When an In atom (bonded to 5 O; 3.40 Å from the defect) at interstitial H (charge -1; as a hydroxyl; nearest metals Zn at 2.6 Å, In at 2.6 Å, In at 2.7 Å, Ga at 3.0 Å and In at 3.4 Å) in amorphous InGaZnO4 cooled from the melt at 270 K/ps is calculated with LAK on r2SCAN geometries (remark: such values missed their lab check, which had only other elements; a learned potential made the glass; metals trap two of the electrons, and in HSE06 such forms are almost never as stable as charge +1), the quadrupole coupling constant C_Q of ¹¹⁵In is -271 MHz.